Calculated properties

Bi2Sb2S3Te3, Pb substituting for Bi in a sheet, 1 in 4 by PBEsol (remark: doubtful) => electron work function 5.30 eV
NiAgCu2(11-20) slab in R3m, film thickness 7.9 Å by r2SCAN => surface energy σ 1.43 J/m²